DFT results

crystal & system & theory & remark & result \\
\hline
bare Ru(0001) & band of the umbrella of CH3 bonded to C (one mode per cell) at the reacting site after the step EtSH → SEt* + H* (EtSH dissociates at a bond to H), 1.0 nm² cell & r²SCAN+rVV10 & such values missed their lab check in r2SCAN+rVV10; the product may have lower forms & harmonic frequency 1390 cm^-1 \\
t-Hf$_{0.5}$Zr$_{0.5}$O$_{2}$:Y (P42/nmc) with 6.25% Y on the cation sublattice and 1.56% charge-compensating V_O on the O sublattice & clamped to the polar phase's (001) plane at -1% biaxial strain, in its own lowest orientation, one quasi-random Hf15Zr15Y2O63 cell & GGA-PBEsol & the same calculation in r2SCAN+rVV10 missed its lab check & ⟨ε^S⟩, static relative permittivity 46.5; out-of-plane static permittivity at fixed strain, fourfold axis in plane 60.3; smallest principal component of the clamped static dielectric tensor 21.4; intermediate principal clamped static permittivity ε^S 54.9; greatest principal value of the static relative permittivity tensor at zero strain change 63.2 \\
amorphous phase of SiO$_{2}$ & one NH3 molecule, at one cell's bottleneck, in a ring of 10 Si and 10 O atoms, centred 2.48 Å from the nearest atom of the undisturbed glass, closest contact H to O 2.11 Å & PBE0-D3(BJ) on r²SCAN+rVV10 geometries & not checked against measurements; a learned potential made the glass; a lower path may be missing & activation energy for permeation, from the gas phase to the top of the easiest path through the glass 0.07 eV; bottleneck energy of the easiest diffusion path through the glass, relative to the most stable site 0.82 eV \\
wurtzite ZnO with Li on 16.7% of the cation sites and Al on 16.7% of the cation sites & stress-free, one quasi-random Zn32Li8Al8O48 cell & r²SCAN & the same calculation in r2SCAN+rVV10 missed its lab check & high-frequency dielectric constant perpendicular to the c axis 3.67; high-frequency dielectric constant parallel to the c axis 3.75 \\